First-principles data

theta-TaN was studied in AM05, where its density of states at the Fermi energy equals 0.034 states/eV per atom. GeSi7C8 in Cm was studied in DFT (r2SCAN) (remark: doubtful), where its electron effective mass equals 0.35 mₑ.